compound & symmetry & theory & electron effective mass [electron masses] \\
\hline
monoclinic Lu$_{2}$Si$_{2}$Se$_{7}$ & C2/m, no. 12 & N12 & 0.31 \\